PbMg2CdTeSSe2 [P1, No. 1] by PBEsol+SOC (remark: doubtful: it includes the strain energy of another functional's geometry) -> formation energy referenced to the Cm phases of PbCd3TeSSe2 and PbMg3TeSSe2 1.263 meV per atom